First-principles data

r²SCAN run on GaAs (gallium monoarsenide), beryllium-vacancy pair (Be_Ga–V_Ga), spin magnetic moments of 3 and 2 μB in charge states -1 and -2, respectively, metastable in charge state -1 (remark: the spin is unsure; the pair isn't bound at some charges) finished: mass-weighted structural difference ΔQ = (Σ mi ΔR_i²)^½ between charge states -1 and -2 = 2.47 amu^½ Å, max. atomic displacement, -1/-2 = 0.13 Å
HSE run on CdTe (cadmium(II) telluride), gold replacing cadmium (Au_Cd), μ_tot(q = 0) = 1 μB, μ_tot(q = -1) = 0 μB finished: mass-weighted structural difference ΔQ = (Σ mi ΔR_i²)^½ between charge states 0 and -1 = 3.85 amu^½ Å, max. atomic displacement, 0/-1 = 0.09 Å
r²SCAN run on HfZrO4 (hafnium zirconate) (space group Pc), lanthanum replacing zirconium (La_Zr), μ_tot(q = +1) = 2 μB, μ_tot(q = 0) = 1 μB (remark: the same atoms are lower as another defect; one charge would lose its carrier to a band) finished: mass-weighted structural difference ΔQ = (Σ mi ΔR_i²)^½ between charge states +1 and 0 = 2.56 amu^½ Å, max. atomic displacement, +1/0 = 0.19 Å
HISS run on tetragonal strontium titanium oxide (space group I4/mcm), aluminum replacing titanium (Al_Ti), μ_tot(q = +1) = 2 μB, μ_tot(q = 0) = 1 μB (remark: one charge is never the lowest (negative U); depends on the cell's size; may include a distortion of the host itself) finished: mass-weighted structural difference ΔQ = (Σ mi ΔR_i²)^½ between charge states +1 and 0 = 2.76 amu^½ Å, max. atomic displacement, +1/0 = 0.18 Å
HSE run on a Ge vacancy near the interface of HfO2/SiO2 on Si0.75Ge0.25(001) strained to Si, 1.7 Å into the Si0.75Ge0.25 from interface 4, the lower (001) face of Si0.75Ge0.25 against SiO2, at a site bonded to 4 Si (remark: one site in one model; one charge is only metastable; the defect moves or rebonds away from this site; includes a wider rearrangement of the stack; its rebonding leaves an atom further out short of a bond; not converged with the cell's size; this method missed its lab check; includes rebonding) finished: mass-weighted atomic displacement on charge capture or emission, ΔQ (+2/0) = 12.1 amu^½ Å
r²SCAN run on C (space group Fd-3m), Li on C's site, net spin 1 μB at charge -2 and 0 μB at charge -3 (remark: an unsure charge correction) finished: mass-weighted structural difference ΔQ = (Σ mi ΔR_i²)^½ between charge states -2 and -3 = 0.59 amu^½ Å, max. atomic displacement, -2/-3 = 0.16 Å
DD-r2SCAN run on m-hafnium dioxide, titanium-nitrogen pair (Ti_Hf–N_i), spin magnetic moments of 1 and 0 μB in charge states -2 and -3, respectively, metastable in charge state -2 (remark: one charge is never the lowest (negative U); the same atoms are lower as another defect) finished: mass-weighted structural difference ΔQ = (Σ mi ΔR_i²)^½ between charge states -2 and -3 = 5.62 amu^½ Å, max. atomic displacement, -2/-3 = 0.38 Å
DD-r2SCAN run on Si (elemental silicon), gold-tin pair (Au_Si–Sn_Si), μ_tot(q = 0) = 1 μB, μ_tot(q = -1) = 0 μB finished: mass-weighted structural difference ΔQ = (Σ mi ΔR_i²)^½ between charge states 0 and -1 = 2.40 amu^½ Å, max. atomic displacement, 0/-1 = 0.12 Å
HSE run on O interstitial near the interfaces of HfO2 on SiO2 on Si(001), 0.6 Å into the Si from interface 1, the upper (001) face of Si against SiO2, bonded to 2 Si at charge 0, bonded to 2 Si at charge -2 (remark: one site in one model; one charge is only metastable; its rebonding leaves an atom further out short of a bond; the defect moves or rebonds away from this site; not converged with the cell's size; its depth differs with its charge; this method missed its lab check; includes rebonding) finished: mass-weighted atomic displacement on charge capture or emission, ΔQ (0/-2) = 14.5 amu^½ Å
r²SCAN run on Si2N2O (disilicon dinitride oxide) (space group Cmc2_1), copper replacing silicon (Cu_Si), μ_tot(q = +1) = 4 μB, μ_tot(q = 0) = 3 μB (remark: one charge would lose its carrier to a band) finished: mass-weighted structural difference ΔQ = (Σ mi ΔR_i²)^½ between charge states +1 and 0 = 1.12 amu^½ Å, max. atomic displacement, +1/0 = 0.10 Å
DD-r2SCAN run on α-aluminium oxide, lithium replacing aluminum (Li_Al), μ_tot(q = +2) = 2 μB, μ_tot(q = +1) = 1 μB finished: mass-weighted structural difference ΔQ = (Σ mi ΔR_i²)^½ between charge states +2 and +1 = 1.64 amu^½ Å, max. atomic displacement, +2/+1 = 0.17 Å
DD-r2SCAN run on hexagonal La2O3 (space group P-3m1), Ni on La's site, net spin 2 μB at charge -1 and 1 μB at charge -2, in a metastable form at charge -1 (remark: it has rearranged away from the named sites) finished: mass-weighted structural difference ΔQ = (Σ mi ΔR_i²)^½ between charge states -1 and -2 = 3.82 amu^½ Å, max. atomic displacement, -1/-2 = 0.36 Å
HSE run on beta-gallia, zinc-hydrogen pair (Zn_Ga–H_i), at the Ga site with 4 O neighbors (average distance 1.84 Å), spin moment 1 μB in the +1 charge state and 0 μB in the 0 charge state finished: mass-weighted structural difference ΔQ = (Σ mi ΔR_i²)^½ between charge states +1 and 0 = 2.43 amu^½ Å, max. atomic displacement, +1/0 = 0.24 Å
HSE run on wurtzite GaN (space group P63mc), In on Ga's site next to interstitial N, net spin 2 μB at charge +1 and 1 μB at charge 0, in a metastable form at charge 0 (remark: the pair isn't bound at some charges) finished: mass-weighted structural difference ΔQ = (Σ mi ΔR_i²)^½ between charge states +1 and 0 = 3.42 amu^½ Å, max. atomic displacement, +1/0 = 0.46 Å
HSE run on rutile GeO2 (space group P42/mnm), N on O's site, net spin 0 μB at charge +5 and 1 μB at charge +4, in a metastable form at charge +4 (remark: it has rearranged away from the named sites; the same atoms are lower as another defect; an unsure charge correction) finished: mass-weighted structural difference ΔQ = (Σ mi ΔR_i²)^½ between charge states +5 and +4 = 2.40 amu^½ Å, max. atomic displacement, +5/+4 = 0.23 Å
r²SCAN run on cubic boron monoarsenide, arsenic vacancy (V_As), μ_tot(q = +1) = 0 μB, μ_tot(q = 0) = 1 μB (remark: the same atoms are lower as another defect) finished: mass-weighted structural difference ΔQ = (Σ mi ΔR_i²)^½ between charge states +1 and 0 = 0.77 amu^½ Å, max. atomic displacement, +1/0 = 0.04 Å
HISS run on ZnTe (zinc telluride), nickel replacing zinc (Ni_Zn), μ_tot(q = 0) = 2 μB, μ_tot(q = -1) = 1 μB finished: mass-weighted structural difference ΔQ = (Σ mi ΔR_i²)^½ between charge states 0 and -1 = 2.64 amu^½ Å, max. atomic displacement, 0/-1 = 0.10 Å
DD-r2SCAN run on β-trisilicon tetranitride, titanium-hydrogen pair (Ti_Si–H_i), spin magnetic moments of 1 and 0 μB in charge states -2 and -3, respectively, metastable in charge state -2 (remark: the pair isn't bound at some charges) finished: mass-weighted structural difference ΔQ = (Σ mi ΔR_i²)^½ between charge states -2 and -3 = 2.20 amu^½ Å, max. atomic displacement, -2/-3 = 0.18 Å
DD-r2SCAN run on baddeleyite (zirconium oxide), arsenic replacing zirconium (As_Zr), μ_tot(q = -2) = 1 μB, μ_tot(q = -3) = 0 μB (remark: one charge is never the lowest (negative U); the same atoms are lower as another defect) finished: mass-weighted structural difference ΔQ = (Σ mi ΔR_i²)^½ between charge states -2 and -3 = 3.21 amu^½ Å, max. atomic displacement, -2/-3 = 0.23 Å
HSE run on near-interface H interstitial in Si3N4/Si(111), 0.8 Å from interface 2 in a-Si3N4, bonded to 1 N for q = +1 and to 1 Si for q = -1 (remark: one site in one model; the H stays a proton, with its electrons on the stack's own atoms; this method missed its lab check; includes rebonding) finished: mass-weighted atomic displacement on charge capture or emission, ΔQ (0/-1) = 6.9 amu^½ Å
r²SCAN run on α-quartz silicon(IV) oxide, zirconium-oxygen pair (Zr_Si–O_i), spin magnetic moments of 1 and 0 μB in charge states -1 and -2, respectively, metastable in charge state -1 finished: mass-weighted structural difference ΔQ = (Σ mi ΔR_i²)^½ between charge states -1 and -2 = 3.75 amu^½ Å, max. atomic displacement, -1/-2 = 0.52 Å
r²SCAN run on 4H-SiC (space group P63mc), C on Si's site next to interstitial F, on the hexagonal site of Si, net spin 0 μB at charge +1 and 1 μB at charge 0 (remark: one charge is never the lowest (negative U)) finished: mass-weighted structural difference ΔQ = (Σ mi ΔR_i²)^½ between charge states +1 and 0 = 1.06 amu^½ Å, max. atomic displacement, +1/0 = 0.17 Å
HSE run on anatase titanium(IV) oxide, copper replacing titanium (Cu_Ti), μ_tot(q = -1) = 2 μB, μ_tot(q = -2) = 1 μB finished: mass-weighted structural difference ΔQ = (Σ mi ΔR_i²)^½ between charge states -1 and -2 = 2.33 amu^½ Å, max. atomic displacement, -1/-2 = 0.30 Å
HSE run on CuAu-I ordered InGaAs2 (space group P-4m2), As on Ga's site, net spin 0 μB at charge +2 and 1 μB at charge +1 finished: mass-weighted structural difference ΔQ = (Σ mi ΔR_i²)^½ between charge states +2 and +1 = 2.12 amu^½ Å, max. atomic displacement, +2/+1 = 0.10 Å